First-principles data

Q: What does DFT-PBEsol give for NaAgAlF₆ [C2]?
A: The VRH shear modulus G is 15.23 GPa, the polycrystalline Young's modulus (Hill) is 39.66 GPa, the Poisson's ratio (Voigt–Reuss–Hill average) is 0.302, the longitudinal sound velocity vl (polycrystalline) is 3.795 km/s, the isotropic aggregate VS is 2.022 km/s and the θD from the mean sound velocity is 282.7 K.